Calculated properties

B-type Gd2O3 was studied in N12, where its highest spin moment of any atom equals 6.741 Bohr magnetons.
A Cu-for-Mg substitution (CuMg) in Sr2MgSO6 (space group No. 225) (site fraction 1/4) was studied in r²SCAN, where its highest spin moment of any atom equals 0.575 Bohr magnetons.
V2Ti2O7(010) (space group No. 2) (film 10.0 angstroms in thickness) was studied in HSEsol, where its highest spin moment of any atom equals 1.851 Bohr magnetons.
Within r²SCAN, orthorhombic GdAlO3 is found to have a highest spin moment of any atom of 6.926 Bohr magnetons. In the lab, it shows an ordered moment of 6.1 μB (for Gd, below 0.83 of the Néel temperature, neutron diffraction).
Within r2SCAN+D3(BJ), a 2D sheet of CuRuBr6 (space group No. 12) (1 monolayer) is found to have a highest spin moment of any atom of 1.325 Bohr magnetons.
Within GGA-PBEsol, NaTl2CrCl6(11-20) (space group No. 164) (film 13.8 angstroms in thickness) is found to have a highest spin moment of any atom of 2.718 Bohr magnetons.
Sc6ReO12 (space group R-3) was studied in r²SCAN, where its highest spin moment of any atom equals 0.536 Bohr magnetons.
Within GGA-PBEsol, Fr4IrO4 (space group No. 12) (remark: not the ground state) is found to have a highest spin moment of any atom of 1.263 Bohr magnetons.
The (001) surface of GdNbO4 (space group I41/a) (5.5 Å film) was studied in GGA-PBEsol, where its highest spin moment of any atom equals 6.834 Bohr magnetons.
SrCuO6I (space group No. 149) was studied in HSE, where its highest spin moment of any atom equals 1.012 Bohr magnetons.
NaAl23N24 (space group R3) was studied in r2SCAN+rVV10, where its highest spin moment of any atom equals 0.468 Bohr magnetons.
Within r²SCAN, Cs2NiCl5(100) (space group No. 107) (film 10.8 angstroms in thickness) is found to have a highest spin moment of any atom of 0.871 Bohr magnetons.
MgVO3 (space group No. 63) was studied in mBEEF, where its highest spin moment of any atom equals 1.076 Bohr magnetons.
Within HSE, anti-ThCr2Si2-type Gd2BiO2 is found to have a highest spin moment of any atom of 6.930 Bohr magnetons.
Within WC, MnBeSe2 (space group No. 115) is found to have a highest spin moment of any atom of 4.230 Bohr magnetons.
CsTbS2 (space group R-3m) was studied in HSE06+SOC, where its highest spin moment of any atom equals 5.832 Bohr magnetons and its largest orbital moment magnitude on any atom equals 1.203 Bohr magnetons.